DFT results

FeB-type YNi(010) slab, 8.2 Å film by GGA-PBEsol -> surface energy σ 1.45 J m⁻²
cubic CaF$_2$(111) slab, 9.4 Å film by GGA-PBE -> surface energy σ 0.37 J m⁻² [experiment: surface energy 0.45 J/m² (single crystal, (111) face, low temperature, cleavage)]
Ca4Bi2O [I4/mmm], (100) surface, 9.4 Å film by r²SCAN (remark: doubtful: it includes the strain energy of another functional's geometry) -> surface energy σ 0.89 J m⁻²
hcp Cu(10-10) slab, 10.9 Å film by GGA-PBEsol -> surface energy σ 1.69 J m⁻² [experiment: Cu (Fm-3m): mean surface energy 1.67 J/m²]
Ge1 Mn1(001) slab [P2$_1$3, No. 198], 4.6 Å film by LDA -> surface energy σ 1.84 J m⁻²
As3 Ga1 In2(11-20) slab [P3m1, No. 156], 6.3 Å film by optB88-vdW (remark: doubtful: it includes the strain energy of another functional's geometry) -> surface energy σ 0.62 J m⁻²
Al1 As3 Ga3 Sb1(010) slab [Cm, No. 8], 8.2 Å film by MACE-MPA-0 (machine-learned potential) -> surface energy σ 0.52 J m⁻²
Ge1 Mg1 O2(001) slab [Pnma, No. 62], 15.1 Å film by SevenNet-0 (machine-learned potential) -> surface energy σ 0.34 J m⁻²
Al2 Ca1 Si2(11-20) slab [P-3m1, No. 164], 6.2 Å film by PBEsol+D3 -> surface energy σ 1.23 J m⁻²
Ga1 In1 O3(0001) slab [R-3, No. 148], 18.8 Å film by PW91 (remark: doubtful: it includes the strain energy of another functional's geometry) -> surface energy σ 1.08 J m⁻²
MnP-type IrSi(001) slab, 12.5 Å film by SevenNet-l3i5 (machine-learned potential) -> surface energy σ 1.43 J m⁻²
Al1 O3 Sc1(001) slab [C2/m, No. 12], 12.8 Å film by LDA (remark: doubtful: it includes the strain energy of another functional's geometry) -> surface energy σ 1.18 J m⁻²
monoclinic Nb$_6$C$_5$(110) slab, 9.1 Å film by PET-OMAD-S (machine-learned potential) -> surface energy σ 2.80 J m⁻²
Ge1 Pd1 Pt1 Si1(010) slab [Pmc2$_1$, No. 26], 6.2 Å film by SevenNet-l3i5 (machine-learned potential) -> surface energy σ 1.47 J m⁻²
Al6 Ni2 Ta1 Ti3(100) slab [P2/m, No. 10], 13.5 Å film by GGA-PBEsol -> surface energy σ 1.81 J m⁻²
Ni1 W3(111) slab [Pm-3m, No. 221], 4.5 Å film by EAM (force field) -> surface energy σ 2.05 J m⁻²